Calculated properties

CaO3 [Aea2]
functional: r²SCAN
calculated band gap: 3.01 eV

K2BH4 [P21/m, #11]
functional: r²SCAN
heat of formation: -0.36 eV per atom

Sc2Se2S [C2/m, #12]
functional: r²SCAN
modulus of rigidity: 38 GPa
Young's modulus: 94 GPa

Al3FeSc3Ge2 [P-62m, #189]
functional: r²SCAN
maximum local magnetic moment: 1.56 μ_B
magnetization: 0.00 T
absolute value of the spin polarization at EF: 0.00 %
lowest energy among non-FM spin configurations, referenced to FM: -52 meV per magnetic atom